We ran a collision-limit estimate on ωB97M-V//PBE0-D3(BJ) with Lindemann falloff on the gas-phase reaction CH3N(CH3)CCH → CH3NCCH + CH3 (remark: not checked against measurements) and found that its log10 of an upper bound on the rate constant in s⁻¹ (300 °C, in 100 Pa of N2) is -6.6.